cubic perovskite strontium zirconium oxide was studied in PBE, where its Poisson's ratio (Hill average) equals 0.250, its longitudinal speed of sound in a polycrystal equals 7.169 km/s, its transverse speed of sound in a polycrystal equals 4.138 km/s and its elastic Debye temperature equals 560.8 K. Experimentally, SrZrO3 (Pnma) has a Poisson's ratio of 0.25.

Zr5SiN8 in I-4, No. 82 was studied in PET-OMat-S (machine-learned potential), where its formation energy equals -1.36 eV/atom.